Computed values

With r²SCAN+rVV10, we obtain for the reaction Ru(dmbd)(CO)3 → RuC9H10O3* (in which its C bonds to the surface's O; Ru(dmbd)(CO)3 = tricarbonyl(2,3-dimethylbutadiene)ruthenium) on bare amorphous HfO₂ substrate (simulation cell cross-section 1.19 nm²) (remark: one patch of a glass that a learned potential made) a dTS(C–O) of the bond formed in the reaction of 2.02 angstrom, a lower limit on the imaginary-mode wavenumber at the TS of 238 cm⁻¹ and a zero-point energy difference between the transition state and the separated reactants of 0.00 eV.
Calculations on the reaction [C6H6N]* + GaMe3 → Me* + [C6H6N]GaMe2 (GaMe3 = trimethylgallium) at a full inhibitor layer of aniline (bound by aniline → C6H6N* + ½ H2; 4.5 per nm²) on clean TiN (100) facet (1.78 nm² slab cell, gas phase at 10 Pa) with transition-state theory on rev-vdW-DF2//r²SCAN+rVV10 (remark: not checked against measurements; a higher saddle may lie on the way; from a constrained structure, not a true saddle; with estimated vibrations) yield a log10 of the site-normalised net rate (s⁻¹) at 150 °C, parallel reactions not considered of -28.1, a log10 of the site-normalised net rate (s⁻¹) at 250 °C, parallel reactions not considered of -23.1 and a log10 of the site-normalised net rate (s⁻¹) at 350 °C, parallel reactions not considered of -19.7.